Calculated properties

Compound & Symmetry & Functional & Result \\
\hline
monoclinic Mg$_2$Cd$_4$Se$_3$S$_2$Te & Cm & PET-OMAD-S (machine-learned potential) & shear modulus (Hill average) 14.47 GPa; Young's modulus (Hill average) 39.57 GPa; highest zone-centre vibration of the computed cell 330.9 cm⁻¹; energy of mixing from Mg2Cd4Se5Te and Mg2Cd4S5Te in the Cm structure -3.233 meV/atom; Poisson's ratio (Hill average) 0.367; longitudinal speed of sound in a polycrystal 3.828 km/s \\
monoclinic SrAl$_2$O$_4$ & C2 & SevenNet-0+D3(BJ) (machine-learned potential) & shear modulus (Hill average) 42.01 GPa; Young's modulus (Hill average) 106.6 GPa; Poisson's ratio (Hill average) 0.269; longitudinal speed of sound in a polycrystal 6.143 km/s; transverse speed of sound in a polycrystal 3.455 km/s; elastic Debye temperature 476.5 K \\
Nb6MoMn & Cmmm & SevenNet-0 (machine-learned potential) & shear modulus (Hill average) 23.21 GPa; Young's modulus (Hill average) 66.98 GPa; Poisson's ratio (Hill average) 0.443; longitudinal speed of sound in a polycrystal 5.147 km/s; transverse speed of sound in a polycrystal 1.644 km/s; elastic Debye temperature 216.2 K \\
orthorhombic Ba$_2$ZnAsSb & Cmc2$_1$ & PET-OMat-S (machine-learned potential) & shear modulus (Hill average) 17.28 GPa; Young's modulus (Hill average) 44.27 GPa; highest zone-centre vibration of the computed cell 154.1 cm⁻¹; Poisson's ratio (Hill average) 0.281; longitudinal speed of sound in a polycrystal 3.307 km/s; transverse speed of sound in a polycrystal 1.827 km/s \\